First-principles data

When Pb2SnSSe2 (P-3m1) (+2% biaxial strain in the (10-10) plane) is calculated with BEEF-vdW, the volume per atom is 29.8 Å^3/atom.